First-principles data

1. the reaction HI* → H* + I* on Si-terminated MnP-type RhSi(011) (axes b < a < c) precovered with 8.8 I per nm², 1.58 nm² cell: optB88-vdW//rev-vdW-DF2 (remark: the same calculation in rev-vdW-DF2 missed its lab check on clean surfaces' barriers; the layer rearranges into a higher form than its reference, and a lower one may exist; the barrier may be too high, as the path starts above the reactants' lowest state; the barrier may be too low, as DFT didn't follow the whole path) E$_{a}$ of the reverse step, with the products adsorbed apart as the reference 0.87 eV
2. SiH$_{4}$* + Cl* → SiH$_{3}$* + HCl* over Mo(321) at an Cl precoverage of 7.2 per nm², in-plane cell area 1.11 nm²: rev-vdW-DF2 (remark: this method missed its lab check on clean surfaces' barriers; the barrier may be far too high, as the path may not begin at the reactant's lowest pose; the layer rearranges into a higher form than its reference, and a lower one may exist; the path's real top is probably higher; a lower path, on which other bonds change too, may exist; only an estimate, as no saddle converged) E$_{a}$ of the reverse step, with the products adsorbed apart as the reference 2.48 eV
3. reaction Al(CH3)* → Al* + CH3* on Al/Ir-terminated IrAl(110) precovered with 9.8 Al per nm², in-plane cell area 1.02 nm²: RPBE//rev-vdW-DF2 (remark: the search may have missed a lower arrangement of the layer) E$_{a}$ of the reverse step, with the products adsorbed apart as the reference 0.70 eV, change in apparent activation energy relative to the clean surface, both measured from the gas phase -0.48 eV
4. SiHCl$_{3}$* dissociation into SiHCl$_{2}$* and Cl* on the Si-terminated (112) surface of tetragonal WSi$_{2}$ with 6.4 preadsorbed Br atoms per nm², in-plane cell area 1.24 nm²: rev-vdW-DF2 (remark: this method missed its lab check on clean surfaces' barriers; the surface itself rearranges; the layer rearranges into a higher form than its reference, and a lower one may exist; the layer has a lower arrangement that the search missed; the barrier may be too high, as the path starts above the reactants' lowest state) E$_{a}$ of the reverse step, with the products adsorbed apart as the reference 1.68 eV